Relaxed structures from a DFT study of C on As's site at the Al core of the 30° Shockley partial in AlAs (F-43m)

They can include metastable forms and reference structures, such as a clean host or a free molecule. Learned potentials proposed many of the starting structures, and made any amorphous part.

The defect in the dipole's cell (Al288As287C, charge +1), relaxed in r2SCAN:
576
Lattice="21.4726 -19.6914 0.9582 20.3661 19.6914 -0.876 0 0 16.0645" pbc="T T T"
As 12.513 9.418 -0.375
Al 14.851 10.229 -0.256
Al 28.802 10.174 -0.274
As 17.224 6.144 -0.203
As 24.234 6.137 -0.154
Al 26.563 6.947 -0.188
Al 19.551 6.952 -0.17
As 19.519 9.41 -0.189
As 26.479 9.397 -0.226
Al 21.843 10.22 -0.183
As 14.874 12.698 -0.236
As 21.839 12.68 -0.153
Al 17.212 13.508 -0.162
Al 24.156 13.491 -0.181
As 21.956 2.86 -0.083
Al 17.289 3.688 -0.134
Al 24.265 3.683 -0.105
As 17.271 15.972 -0.077
As 24.173 15.951 -0.108
Al 19.61 16.804 -0.052
Al 15.24 0.414 0.043
Al 22.083 0.405 0.047
As 12.995 -0.465 0.128
As 19.773 -0.413 0.057
Al 19.904 -2.869 0.172
Al 26.915 -2.866 0.235
Al 13.016 -2.931 0.282
As 29.338 -6.954 0.388
As 31.683 -3.6 0.375
Al 10.747 -6.321 0.467
Al 31.666 -6.098 0.478
As 10.78 -3.907 0.47
As 8.416 -7.061 0.605
Al 6.108 -2.912 0.705
Al 34.039 -2.867 0.781
As 6.149 -0.437 0.845
Al 3.911 0.438 0.949
As 34.29 -0.389 1.11
As 41.266 -0.422 1.057
Al 38.973 0.424 1.115
As 4.234 2.883 1.199
Al 6.596 3.681 1.269
Al 34.576 3.82 1.433
As 6.65 6.144 1.372
Al 32.246 0.759 1.585
As 34.494 6.24 1.582
Al 8.998 6.929 1.555
Al 11.345 10.257 1.611
As 11.441 2.817 1.665
As 32.248 3.134 1.717
As 13.709 6.139 1.71
As 29.966 9.353 1.716
As 9.598 -0.62 1.753
Al 13.766 3.678 1.787
Al 27.712 3.727 1.847
As 20.719 6.135 1.846
As 27.762 6.169 1.817
Al 23.04 6.947 1.838
Al 16.043 6.954 1.791
As 16.024 9.417 1.764
As 23.001 9.404 1.822
Al 18.355 10.226 1.816
Al 25.32 10.211 1.789
As 18.367 12.689 1.847
As 25.304 12.668 1.81
As 18.462 2.862 1.897
As 25.427 2.866 1.909
Al 20.779 3.679 1.91
Al 20.694 13.505 1.865
As 20.741 15.967 1.947
Al 23.064 16.799 1.927
Al 25.582 0.419 2.036
Al 30.154 6.881 2.016
As 16.309 -0.418 2.105
As 23.279 -0.417 2.059
As 30.201 -0.383 2.057
Al 11.787 0.4 2.054
Al 18.612 0.409 2.061
As 18.758 -16.809 2.192
Al 21.078 -15.981 2.158
As 21.133 -13.522 2.242
As 21.087 -3.69 2.187
Al 16.438 -2.876 2.213
Al 23.403 -2.872 2.194
Al 16.46 -12.683 2.326
Al 23.46 -12.706 2.252
As 16.516 -10.234 2.331
As 23.49 -10.243 2.282
Al 18.832 -9.423 2.286
Al 25.818 -9.428 2.328
As 18.82 -6.966 2.269
As 25.818 -6.961 2.302
Al 21.136 -6.148 2.254
As 14.141 -3.714 2.309
As 28.121 -3.668 2.284
Al 30.453 -2.849 2.337
Al 14.177 -6.176 2.352
Al 28.147 -6.142 2.373
Al 9.567 -3.022 2.394
As 30.493 -10.281 2.471
Al 11.881 -9.464 2.485
As 11.88 -7.013 2.498
As 32.836 -6.948 2.518
Al 7.25 -6.222 2.609
Al 35.178 -6.158 2.718
As 7.258 -3.768 2.663
Al 7.5 0.408 2.732
As 35.222 -3.68 2.798
Al 37.585 -2.884 2.891
As 2.838 -0.427 2.966
Al 0.549 0.42 3.02
As 37.758 -0.418 3.09
Al 35.495 0.488 3.148
As 7.818 2.82 3.263
As 35.662 2.923 3.423
Al 10.189 3.587 3.607
As 10.181 6.073 3.592
Al 33.011 6.87 3.566
As 12.513 9.415 3.643
Al 31.071 4.244 3.677
C 31.108 6.227 3.653
Al 12.512 6.936 3.696
Al 28.809 10.23 3.695
As 14.947 2.856 3.835
As 28.929 2.987 3.845
As 17.218 6.135 3.814
As 24.204 6.139 3.845
Al 19.547 6.949 3.847
Al 26.524 6.945 3.793
As 19.52 9.409 3.827
As 26.488 9.408 3.779
Al 14.847 10.235 3.759
Al 21.844 10.223 3.833
As 14.865 12.708 3.779
Al 24.171 13.503 3.834
As 21.95 2.857 3.928
Al 17.279 3.676 3.887
Al 24.253 3.686 3.905
As 21.85 12.685 3.862
Al 17.204 13.51 3.853
As 17.254 15.975 3.939
As 24.22 15.969 3.906
Al 22.096 0.404 4.047
Al 29.029 0.54 4.028
Al 19.591 16.802 3.963
As 19.799 -0.425 4.061
As 26.761 -0.384 4.073
Al 15.087 0.407 4.08
As 22.219 -16.811 4.161
Al 17.617 -15.968 4.214
Al 24.553 -15.985 4.173
As 17.603 -3.712 4.216
As 24.597 -3.678 4.222
Al 19.909 -2.882 4.185
As 12.75 -0.431 4.191
As 17.65 -13.513 4.293
As 24.619 -13.525 4.263
Al 19.97 -12.697 4.256
Al 26.955 -12.714 4.329
As 19.997 -10.238 4.288
As 26.99 -10.247 4.348
Al 15.318 -9.483 4.348
Al 22.319 -9.422 4.286
As 15.334 -7.015 4.34
As 22.312 -6.959 4.269
Al 17.642 -6.174 4.278
Al 24.637 -6.143 4.296
Al 12.959 -2.887 4.301
Al 26.92 -2.848 4.261
As 13.017 -10.354 4.439
As 29.337 -6.955 4.407
As 31.686 -3.613 4.411
Al 29.325 -9.436 4.456
Al 10.691 -6.153 4.486
Al 31.667 -6.111 4.5
As 10.647 -3.66 4.498
As 8.401 -7.006 4.604
Al 6.18 -2.91 4.717
Al 34.04 -2.865 4.807
As 6.435 -0.441 4.813
Al 4.094 0.407 4.936
As 34.272 -0.385 5.125
As 41.191 -0.423 5.073
Al 38.9 0.427 5.133
As 4.265 2.866 5.207
Al 6.614 3.671 5.268
Al 30.163 6.88 5.318
As 6.659 6.137 5.377
Al 34.566 3.803 5.475
As 34.492 6.23 5.465
Al 32.216 0.753 5.599
As 32.222 3.13 5.597
Al 9.002 6.929 5.565
As 29.967 9.35 5.643
Al 11.346 10.256 5.628
As 11.398 2.787 5.707
As 13.698 6.12 5.731
As 27.771 6.179 5.749
Al 13.743 3.652 5.813
Al 27.693 3.741 5.83
Al 16.035 6.945 5.807
As 16.02 9.411 5.776
As 23 9.401 5.837
Al 18.353 10.224 5.831
Al 25.32 10.206 5.79
As 25.3 12.662 5.83
As 18.468 2.861 5.91
As 25.413 2.869 5.918
Al 20.784 3.678 5.926
As 20.72 6.134 5.862
Al 23.04 6.945 5.852
As 18.367 12.687 5.857
Al 20.694 13.505 5.876
Al 23.068 16.804 5.927
Al 18.627 0.407 6.044
As 20.745 15.968 5.95
As 16.33 -0.424 6.057
As 23.247 -0.421 6.073
As 30.18 -0.391 6.069
Al 25.538 0.421 6.052
As 18.738 -16.81 6.21
Al 21.063 -15.981 6.175
As 21.08 -3.694 6.206
Al 16.439 -2.881 6.21
Al 23.394 -2.875 6.21
As 21.124 -13.522 6.256
Al 16.458 -12.683 6.29
Al 23.451 -12.701 6.269
As 16.513 -10.235 6.347
As 23.485 -10.241 6.297
Al 18.829 -9.425 6.299
Al 25.815 -9.429 6.346
As 18.815 -6.967 6.289
As 25.815 -6.963 6.318
Al 14.181 -6.181 6.345
Al 21.132 -6.152 6.271
As 14.143 -3.721 6.283
As 28.115 -3.671 6.305
Al 11.66 0.386 6.273
Al 11.881 -9.466 6.421
As 11.883 -7.018 6.437
Al 28.144 -6.145 6.393
Al 30.447 -2.854 6.37
As 30.495 -10.282 6.485
As 32.836 -6.952 6.539
Al 7.246 -6.234 6.636
Al 9.54 -3.019 6.631
Al 35.174 -6.149 6.738
As 7.236 -3.784 6.719
As 35.213 -3.672 6.828
Al 37.575 -2.879 6.913
As 2.859 -0.418 6.908
Al 0.561 0.42 6.982
Al 7.369 0.432 6.956
As 37.716 -0.414 7.122
Al 35.428 0.464 7.242
As 9.542 -0.612 7.255
As 7.78 2.854 7.3
As 35.644 2.906 7.455
Al 33.41 6.999 7.544
Al 10.166 3.605 7.637
As 10.173 6.085 7.612
As 31.086 6.248 7.563
Al 31.097 3.824 7.692
Al 12.51 6.938 7.714
As 12.513 9.416 7.66
Al 28.805 10.169 7.668
As 14.97 2.857 7.848
As 28.842 2.905 7.841
As 17.224 6.143 7.829
As 24.232 6.137 7.848
Al 26.561 6.946 7.766
As 19.52 9.41 7.843
As 26.481 9.396 7.788
Al 14.85 10.232 7.772
Al 21.844 10.22 7.847
As 14.873 12.703 7.789
Al 24.156 13.49 7.849
As 21.953 2.859 7.948
Al 17.291 3.687 7.899
Al 24.261 3.684 7.926
Al 19.552 6.951 7.863
As 21.839 12.68 7.879
Al 17.211 13.51 7.866
As 17.269 15.974 7.946
As 24.173 15.951 7.923
Al 28.953 0.47 8.029
Al 19.607 16.806 7.974
As 19.769 -0.415 8.084
As 26.691 -0.419 8.069
Al 15.242 0.413 8.074
Al 22.078 0.404 8.071
As 22.223 -16.813 8.165
Al 17.597 -15.973 8.233
Al 24.558 -15.988 8.176
As 17.593 -3.69 8.233
As 24.577 -3.697 8.237
Al 19.902 -2.871 8.201
As 12.997 -0.466 8.159
As 17.623 -13.516 8.287
As 24.62 -13.528 8.269
Al 19.952 -12.704 8.265
Al 26.959 -12.725 8.339
As 19.991 -10.245 8.301
Al 22.313 -9.431 8.303
As 22.304 -6.971 8.284
Al 24.626 -6.157 8.312
Al 17.648 -6.15 8.295
Al 13.017 -2.932 8.311
Al 26.894 -2.869 8.28
As 26.99 -10.256 8.362
As 13.041 -10.233 8.444
Al 15.35 -9.425 8.365
As 15.337 -6.967 8.359
As 29.335 -6.96 8.423
As 31.691 -3.613 8.432
Al 29.324 -9.44 8.47
Al 10.747 -6.321 8.489
Al 31.664 -6.104 8.517
As 10.781 -3.907 8.499
As 8.418 -7.066 8.602
Al 6.108 -2.913 8.738
Al 34.044 -2.818 8.844
As 6.149 -0.437 8.877
Al 3.91 0.438 8.978
As 41.251 -0.419 9.07
Al 38.95 0.421 9.124
As 34.18 -0.363 9.2
As 4.233 2.882 9.231
Al 6.595 3.68 9.302
As 6.648 6.142 9.406
Al 34.534 3.771 9.501
As 34.572 6.21 9.539
Al 8.996 6.928 9.588
Al 29.967 7.007 9.647
Al 11.344 10.256 9.646
As 11.442 2.816 9.698
As 32.228 3.031 9.666
As 13.711 6.138 9.744
As 29.948 9.446 9.698
As 9.598 -0.622 9.788
Al 13.767 3.677 9.82
As 27.676 6.148 9.802
Al 16.046 6.955 9.824
As 16.024 9.418 9.793
Al 18.356 10.227 9.848
Al 25.325 10.208 9.807
As 25.308 12.664 9.838
As 18.466 2.864 9.93
As 25.423 2.861 9.942
Al 20.785 3.679 9.945
Al 27.721 3.696 9.88
As 20.731 6.135 9.875
Al 23.056 6.945 9.86
As 23.006 9.402 9.851
As 18.366 12.69 9.876
Al 20.694 13.506 9.896
As 30.073 -0.432 10.004
As 20.739 15.968 9.975
Al 23.063 16.798 9.958
As 16.315 -0.414 10.137
As 23.251 -0.424 10.091
Al 11.788 0.399 10.087
Al 18.619 0.411 10.094
Al 25.547 0.409 10.077
As 18.745 -16.812 10.216
Al 21.066 -15.984 10.185
As 21.078 -3.693 10.218
Al 16.442 -2.872 10.244
Al 23.392 -2.878 10.227
As 21.12 -13.525 10.263
Al 16.514 -12.683 10.33
Al 23.45 -12.712 10.28
As 23.481 -10.251 10.313
Al 18.837 -9.421 10.315
As 18.82 -6.964 10.3
As 25.805 -6.977 10.333
Al 21.135 -6.151 10.285
As 14.144 -3.707 10.34
As 28.091 -3.698 10.319
Al 32.201 0.684 10.332
As 16.525 -10.231 10.358
Al 25.81 -9.439 10.359
Al 14.182 -6.167 10.38
Al 28.131 -6.159 10.407
Al 9.568 -3.026 10.425
Al 30.407 -2.842 10.361
As 30.492 -10.283 10.504
Al 11.901 -9.454 10.486
As 11.884 -7.005 10.524
As 32.838 -6.952 10.553
Al 7.258 -6.239 10.627
Al 35.182 -6.161 10.748
As 7.261 -3.781 10.69
As 35.239 -3.695 10.826
Al 7.498 0.405 10.766
Al 37.595 -2.883 10.922
As 2.834 -0.427 10.992
Al 0.544 0.421 11.039
As 37.807 -0.426 11.115
Al 35.513 0.393 11.192
As 7.817 2.818 11.296
As 35.661 2.865 11.456
Al 10.188 3.586 11.639
As 10.18 6.072 11.625
Al 33.424 7.005 11.572
Al 31.142 3.84 11.718
As 31.096 6.266 11.695
Al 12.512 6.935 11.729
As 12.513 9.414 11.676
Al 28.793 10.229 11.73
As 17.226 6.138 11.846
Al 26.523 6.957 11.823
As 26.482 9.41 11.813
Al 14.849 10.23 11.791
As 14.869 12.699 11.809
As 14.95 2.858 11.868
As 28.893 2.864 11.876
Al 17.282 3.678 11.919
Al 24.266 3.681 11.945
As 24.211 6.136 11.879
Al 19.559 6.949 11.88
As 19.524 9.41 11.859
Al 21.85 10.221 11.865
As 21.853 12.685 11.894
Al 17.206 13.507 11.886
Al 24.176 13.499 11.865
As 24.22 15.966 11.937
As 21.958 2.859 11.965
As 17.26 15.97 11.971
Al 19.594 16.802 11.995
As 19.804 -0.417 12.1
As 26.699 -0.423 12.11
Al 15.09 0.408 12.112
Al 22.102 0.406 12.092
Al 28.994 0.396 12.051
As 22.215 -16.81 12.187
Al 17.599 -15.982 12.244
Al 24.549 -15.986 12.203
As 17.611 -3.695 12.249
Al 19.916 -2.873 12.219
As 12.752 -0.43 12.223
As 17.658 -13.522 12.324
As 24.612 -13.526 12.294
Al 19.974 -12.703 12.288
As 19.995 -10.243 12.32
Al 22.315 -9.429 12.319
As 22.303 -6.969 12.302
Al 17.662 -6.151 12.311
Al 24.626 -6.159 12.328
As 24.573 -3.7 12.255
Al 12.96 -2.885 12.333
Al 26.89 -2.873 12.293
Al 26.95 -12.714 12.361
As 26.989 -10.247 12.38
Al 15.373 -9.426 12.381
As 15.355 -6.973 12.373
As 29.341 -6.953 12.436
As 31.703 -3.591 12.424
As 13.069 -10.248 12.47
Al 29.325 -9.433 12.487
Al 10.695 -6.155 12.518
Al 31.669 -6.087 12.525
As 10.648 -3.663 12.531
As 8.404 -7.009 12.637
Al 6.184 -2.922 12.748
Al 34.083 -2.854 12.837
As 6.432 -0.449 12.844
Al 32.285 0.685 12.932
Al 4.09 0.405 12.966
As 41.218 -0.425 13.104
As 34.425 -0.439 13.235
Al 38.933 0.423 13.157
As 4.263 2.864 13.237
Al 6.612 3.671 13.3
As 6.657 6.137 13.408
Al 34.572 3.78 13.487
As 34.585 6.217 13.563
Al 9 6.929 13.596
As 11.398 2.786 13.739
As 32.289 3.011 13.7
As 29.947 9.448 13.735
Al 11.344 10.261 13.658
Al 13.743 3.652 13.845
As 13.699 6.12 13.763
As 27.677 6.146 13.832
Al 16.037 6.945 13.838
Al 29.969 7.009 13.771
As 16.021 9.41 13.809
Al 25.323 10.205 13.836
As 18.471 2.865 13.944
Al 27.727 3.693 13.872
As 20.732 6.136 13.899
Al 23.057 6.945 13.897
As 23.005 9.4 13.872
Al 18.354 10.223 13.863
As 18.368 12.687 13.891
As 25.303 12.66 13.865
Al 20.695 13.505 13.908
As 25.428 2.86 13.96
Al 20.788 3.68 13.961
As 20.745 15.968 13.985
Al 23.068 16.803 13.96
As 16.332 -0.42 14.092
As 23.257 -0.422 14.124
As 30.302 -0.354 14.055
Al 18.629 0.411 14.081
Al 25.555 0.409 14.103
As 18.743 -16.809 14.237
Al 21.064 -15.98 14.206
As 21.082 -3.691 14.242
Al 16.442 -2.877 14.245
Al 23.396 -2.876 14.246
As 21.122 -13.521 14.296
Al 23.45 -12.701 14.303
As 23.486 -10.24 14.331
Al 18.842 -9.417 14.335
As 18.822 -6.96 14.323
As 25.817 -6.963 14.35
Al 21.137 -6.149 14.306
As 14.144 -3.715 14.318
As 28.123 -3.672 14.325
Al 11.659 0.385 14.305
Al 16.525 -12.678 14.351
As 16.529 -10.226 14.384
Al 25.815 -9.428 14.378
Al 14.186 -6.172 14.382
Al 28.146 -6.14 14.418
Al 30.443 -2.797 14.356
As 30.494 -10.281 14.517
Al 11.9 -9.457 14.485
As 11.886 -7.011 14.474
As 32.835 -6.946 14.565
Al 7.253 -6.248 14.681
Al 9.54 -3.022 14.664
Al 35.181 -6.168 14.773
As 7.239 -3.795 14.754
As 35.235 -3.701 14.857
Al 37.59 -2.883 14.947
As 2.863 -0.42 14.944
Al 0.566 0.421 15.022
Al 7.367 0.43 14.986
As 37.805 -0.424 15.171
Al 35.541 0.467 15.219
As 9.541 -0.613 15.285
As 7.779 2.853 15.331
As 35.676 2.911 15.476
As 10.173 6.085 15.642
Al 33.418 7.002 15.601
Al 10.165 3.605 15.668
Al 31.136 3.815 15.704
Al 12.509 6.939 15.744
As 31.103 6.243 15.81
As 14.969 2.858 15.88
As 28.878 2.906 15.899
Al 29.056 0.469 16.008
As 26.771 -0.411 16.114
As 22.225 -16.811 16.198
Al 24.559 -15.988 16.208
Al 17.619 -15.966 16.267
As 24.622 -13.527 16.302
Al 19.962 -12.698 16.316
As 19.998 -10.24 16.34
Al 22.319 -9.425 16.338
As 22.312 -6.964 16.319
Al 17.65 -6.148 16.329
Al 24.635 -6.149 16.343
As 17.595 -3.689 16.268
As 24.593 -3.688 16.27
As 17.637 -13.51 16.365
Al 26.96 -12.722 16.371
As 26.992 -10.252 16.395
Al 15.353 -9.424 16.4
As 15.339 -6.966 16.393
As 13.044 -10.231 16.497
Al 29.326 -9.436 16.502
